wurtzite GaN with La on 33.3% of the cation sites, (0001) film at -3% biaxial strain, one quasi-random Ga32La16N48 cell, single domain | DFT-PBEsol (remark: not checked against measurements; functionals disagree widely) | piezoelectric coefficient e33 -0.13 C/m2
Sc-doped wurtzite AlN with Sc on 4.17% of cation sites, fully relaxed Al46Sc2N48 supercell, one special quasi-random structure | DFT (LDA) | lattice parameter a 3.106 Å | unit-cell parameter c 4.952 Å
cyclo-CCCCHCHCH_ads at the Ir(211) surface | optB88-vdW//rev-vdW-DF2 (remark: the same calculation in rev-vdW-DF2 missed its lab check) | formation energy with CH4(g) and H2(g) as reference states 6.11 eV
α-alumina, carbon atom occupying an oxygen lattice site (C_{O}), charge 0, spin 1, about C2 symmetry, nucleus: O with 4 Al at 1.85 to 1.98 Å, 2.8 Å from the atom with the most spin, mean of 2 alike | DFT-HSE06 | oxygen-17 hyperfine interaction tensor eigenvalue closest to zero -4.12 MHz | ¹⁷O principal hyperfine coupling constant (middle by magnitude) -4.17 MHz | largest-magnitude principal value of the ¹⁷O hyperfine tensor -12.9 MHz | core spin-polarisation contribution to A_iso(¹⁷O) 2.10 MHz